DFT results

Task: estimate the RPBE result for atomic H adsorbed on Cu(100), with half a layer of Cl in fourfold hollows (c(2×2)) (0.99 adsorbates per nm²).
Answer: shortest bond from adsorbate H to surface Cu 1.83 angstrom